Formula  Space group  Case  Theory  Remark  ΔE relative to the P1 ordered structure (59% unlike pairs) [meV per atom]
Co-Ni-Pt-Cu compound Co₂Ni₃Pt₅Cu₆  P1  P1 ordering, 47% unlike pairs  BEEF-vdW  doubtful: it includes the strain energy of another functional's geometry  25.14